Computed values

PdNb2Te6, 2D sheet by DFT (PBEsol) → DOS near E_F (about ±0.4 eV) 0.377 states/eV per atom
RuCo2CuAl4 [P4/mmm], Au substituting for Co (site 1 of 2), 1 in 8 by r2SCAN meta-GGA → unit-cell parameter a 4.155 Å, unit cell dimension c 5.786 Å, mean distance between the dopant and its 8 nearest neighbours 2.624 Å, relative change in mean atomic volume 2.334 %